PBEsol on r2SCAN geometries predicts that the recoil ejection of AlF from the surface of fluorinated α-Al2O3(0001), with 15.3 bridging F per nm², then modified (O replaced by 2 F: 2.9 per nm²) (1.37 nm² cell, 0 K, initial velocity along the outward normal given to the whole AlF unit, which is anchored by 5 Al-F bonds and whose Al sits 1.35 Å below the top atom) (remark: not checked against measurements) has a rigid separation energy of neutral AlF from the surface (no atoms relaxed) of 13.13 eV.
r2SCAN molecular dynamics predicts that a primary knock-on selenium atom in tungsten diselenide (2H stacking, CN = 3 (W), 150-atom cell, 0 K, cell parameters from r2SCAN+rVV10, launched about 3° from a bond line, towards the bonded atom, 3° off the nearest bond, 46° to c, miss distance 0.1 Å from the W atom 2.5 Å in front) has a peak displacement of the struck atom (32.6 eV recoil) of 2.35 Å and a peak displacement of the struck atom (35.7 eV recoil) of 2.51 Å.
DFT (r2SCAN) gives an ordered alloy with silver at a site fraction x = 1/16 on the tungsten sublattice of tungsten (Im-3m, cubic) (W15Ag cell in Pm-3m, no net charge, uniaxial-stress tension in [100], other stress components zero) (remark: not checked against measurements; earlier instabilities weren't tested) an ideal tensile strength σ_ideal at the first Cauchy stress maximum of 24.1 GPa, an engineering strain corresponding to the ideal tensile strength of 16.3 % and an ideal tensile strength change (σ_alloy − σ_host)/σ_host of -25.4 %.
DFT-LDA predicts that perovskite CaTiO3 with 1 Nd for Ca and 1 Al for Ti in 8 formula units (one quasi-random cell, stress-free, space group P1, pseudocubic axes a ≤ b ≤ c) (remark: not checked against measurements; the perovskite cell's tilts and polarity may come from its cation order; the cell is polar, so this may be a frozen ferroelectric's response; includes local shifts around the defects) has an ionic polarization calculated from formal charges of 2.7 μC/cm².